First-principles data

pentatitanium trisilicide in P63/mcm, hexagonal, point defect Cr_i; r²SCAN (remark: not checked against measurements); solution energy (against bulk Cr) 2.50 eV
titanium trialuminide in I4/mmm, tetragonal, point defect Be_Ti; optB86b-vdW on r2SCAN geometries (remark: not checked against measurements); solution energy (against bulk Be and bulk Ti) 2.94 eV